The (100) surface of Sc2S2Se (Immm) (11.1 Å film) was studied in r²SCAN, where its surface energy per unit area equals 1.03 J/m2.
Within HSE, Na substituting for Sr in SrIrRh2Ga4 (R-3m) (1 in 4) is found to have a density of electronic states g(E) within roughly 0.4 eV on either side of the Fermi level of 0.259 states/eV per atom.
Within GGA-PBEsol, BaNiGe (Cmce, No. 64) (remark: without LO-TO splitting) is found to have a top zone-centre optical mode of 338 cm-1.
Within r²SCAN, the (010) surface of Pb4CdS5 (Immm) (11.7 Å film) is found to have an E$_{vac}$ − E$_{VBM}$ of 4.49 eV.
Au$_3$CuSn$_4$ (P$\bar{3}$m1, No. 164) was studied in r²SCAN, where its unit cell dimension a equals 4.302 angstrom and its c-axis length equals 21.77 angstrom.
Within r²SCAN, substitutional In on the Zn site in HfCu$_4$Zn$_4$ (I4/mmm, No. 139) (1 in 12) is found to have a unit cell dimension a of 8.508 angstrom, a c-axis length of 3.497 angstrom, an average bond length at the dopant site (12 nearest neighbors) of 2.770 angstrom and a relative change in mean atomic volume of 2.365 %.
BaB2VO6 (R-3) was studied in HSE (remark: doubtful), where its computed max. energy gap near E$_F$ equals 2.746 eV.
A neutral Hf-on-V antisite (4-fold site) in HfV6P4 (P-6m2) (33-atom cell, from the pure elements) was studied in BLYP (remark: doubtful: it includes the strain energy of another functional's geometry), where its ΔE$_f$ equals 1.59 eV.
Substitutional Li on the Ni site (site 2 of 2) in Fe$_5$CoNi$_4$ (P4/mmm, No. 123) (25% Li) was studied in DFT-LDA, where its density of electronic states g(E) within roughly 0.4 eV on either side of the Fermi level equals 1.235 states/eV per atom, its spin polarization near E$_F$ equals -10.14 %, its net μ$_{spin}$ per cell equals 14.36 μ_B and its maximum atom-resolved spin moment equals 2.378 μ_B.
Rb3As2 (C2/c) was studied in HSE (remark: doubtful: it includes the strain energy of another functional's geometry), where its enthalpy of formation equals -0.35 eV per atom.
FeGeOS (P2$_1$2$_1$2$_1$, No. 19) was studied in GGA-PBEsol, where its frequency of the lowest Γ-point optical mode (negative values denote imaginary frequencies) equals 65.76 cm-1.
Within DFT-LDA, YAu$_2$Ga$_2$ (100) (I4/mmm, No. 139) (6.0 Å film) is found to have an E$_{vac}$ − E$_F$ of 4.00 eV.
Within GGA-PBEsol, Hf$_5$MnFe$_4$ (P4/mmm, No. 123) is found to have a frequency of the lowest Γ-point optical mode (negative values denote imaginary frequencies) of 45.98 cm-1.
Substitutional As on the Te site (site 1 of 4) in TaMoSe$_2$Te$_2$ (P3m1, No. 156) (1 in 12) was studied in r2SCAN+rVV10 (remark: doubtful), where its net μ$_{spin}$ per cell equals 4.933 μ_B and its maximum atom-resolved spin moment equals 0.539 μ_B.
PtCu$_2$Al (100) (I$\bar{4}$m2, No. 119) (7.5 Å film) was studied in GGA-PBEsol, where its computed electronic band gap equals 0.00 eV.
Sc$_2$SbTe (11$\bar{2}$0) (R$\bar{3}$m, No. 166) (8.2 Å film) was studied in r²SCAN, where its average nearest-neighbor distance equals 2.861 angstrom, its extent of the slab's atomic coordinates along the surface normal equals 6.753 angstrom and its smallest interatomic separation equals 2.777 angstrom.